Compound  System  Functional  Remark  Result
CH2CHCC* → CHCHCC* + H* on the Si/Ti-terminated C54-TiSi2(131) surface (lattice parameters a < b < c)  -  harmonic transition-state theory on r²SCAN+rVV10//rev-vdW-DF2  the same calculation in rev-vdW-DF2 missed its lab check on barriers  log10 of the forward rate constant in s⁻¹ at 200 °C 7.0; log10 of the forward rate constant in s⁻¹ at 300 °C 7.9; log10 of the forward rate constant in s⁻¹ at 400 °C 8.6; log10 of the reverse rate coefficient in s⁻¹ per surface site at 300 °C, for unit coverages of the reacting species 9.6
the reaction H2* + I* → HI* + H* on Al/Cu-terminated θ-CuAl2(101)  -  harmonic transition-state theory on rev-vdW-DF2  this method missed its lab check on barriers  log10 k_fwd (s⁻¹ per site, unit coverages) at 200 °C -2.7; log10 k_fwd (s⁻¹ per site, unit coverages) at 300 °C -0.6; log10 k_fwd (s⁻¹ per site, unit coverages) at 400 °C 1.0; log10 of the reverse rate coefficient in s⁻¹ per surface site at 300 °C, for unit coverages of the reacting species 12.4
*CHC + *O → *C2 + *OH on Rh(100)  -  harmonic transition-state theory on RPBE//rev-vdW-DF2  -  log10 k_fwd (s⁻¹ per site, unit coverages) at 200 °C 0.6; log10 k_fwd (s⁻¹ per site, unit coverages) at 300 °C 2.7; log10 k_fwd (s⁻¹ per site, unit coverages) at 400 °C 4.2; log10 of the reverse rate coefficient in s⁻¹ per surface site at 300 °C, for unit coverages of the reacting species 9.1
the reaction HCOOH* → HCOO* + H* on Mo(321) precovered with 3.6 N(CH3)2 per nm²  1.11 nm² cell  harmonic transition-state theory on r²SCAN+rVV10//rev-vdW-DF2  the same calculation in rev-vdW-DF2 missed its lab check on clean surfaces' barriers  log10 of the forward rate constant in s⁻¹ at 200 °C 9.8; log10 of the forward rate constant in s⁻¹ at 300 °C 10.4; log10 of the forward rate constant in s⁻¹ at 400 °C 10.8; log10 of the reverse rate coefficient in s⁻¹ per surface site at 300 °C, for unit coverages of the reacting species -4.2
the reaction CH2NH2* → CH2* + NH2* on Sc/Si-terminated ScSi(010) (axes c < a < b)  -  harmonic transition-state theory on r²SCAN+rVV10//rev-vdW-DF2  the same calculation in rev-vdW-DF2 missed its lab check on barriers  log10 of the forward rate constant in s⁻¹ at 200 °C 1.5; log10 of the forward rate constant in s⁻¹ at 300 °C 3.7; log10 of the forward rate constant in s⁻¹ at 400 °C 5.2; log10 of the reverse rate coefficient in s⁻¹ per surface site at 300 °C, for unit coverages of the reacting species -3.1
reaction AlH(MeCp)* → Al(MeCp)* + H* on Al-terminated D023-ZrAl3(110)  -  harmonic transition-state theory on rev-vdW-DF2  this method missed its lab check on barriers  log10 of the forward rate constant in s⁻¹ at 200 °C 10.9; log10 of the forward rate constant in s⁻¹ at 300 °C 11.3; log10 of the forward rate constant in s⁻¹ at 400 °C 11.6; log10 of the reverse rate coefficient in s⁻¹ per surface site at 300 °C, for unit coverages of the reacting species 11.6
H-transfer step from adsorbed CHCCHCHCHO to the Pt(111) surface, CHCCHCHCHO* → CHCCHCHCO* + H*  -  harmonic transition-state theory on RPBE//rev-vdW-DF2  -  log10 of the forward rate constant in s⁻¹ at 200 °C 10.9; log10 of the forward rate constant in s⁻¹ at 300 °C 11.3; log10 of the forward rate constant in s⁻¹ at 400 °C 11.6; log10 of the reverse rate coefficient in s⁻¹ per surface site at 300 °C, for unit coverages of the reacting species 3.0; log₁₀ of the surface reaction probability per collision from the gas phase at 300 °C 0.0
cleavage of cyclo[C(CH2)CHCHCHCH]* to cyclo[C(CH)CHCHCHCH]* + H* on HfSi(210), Si termination, with axis lengths b < c < a  -  harmonic transition-state theory on optB88-vdW//rev-vdW-DF2  the same calculation in rev-vdW-DF2 missed its lab check on barriers  log10 of the forward rate constant in s⁻¹ at 200 °C 1.6; log10 of the forward rate constant in s⁻¹ at 300 °C 3.6; log10 of the forward rate constant in s⁻¹ at 400 °C 5.0; log10 of the reverse rate coefficient in s⁻¹ per surface site at 300 °C, for unit coverages of the reacting species 6.7; log₁₀ of the surface reaction probability per collision from the gas phase at 300 °C 0.0